Calculated properties

| Crystal | System | Theory | Remark | Binding energy (positive if bound) relative to interstitial F 4.5 Å into the amorphous GeO2 (Fermi level at the VBM of Ge) [eV] | Binding energy (positive if bound) relative to interstitial F 4.5 Å into the amorphous GeO2 (Fermi level at mid-gap of Ge) [eV] | Binding energy (positive if bound) relative to interstitial F 4.5 Å into the amorphous GeO2 (Fermi level at the CBM of Ge) [eV] |
|---|---|---|---|---|---|---|
| O vacancy with added F near the GeO₂/Ge(001) interface | 0.4 Å into the a-GeO₂ from interface 1 | HSE06 | one site in one model; not checked against measurements | 1.88 | 1.21 | 0.80 |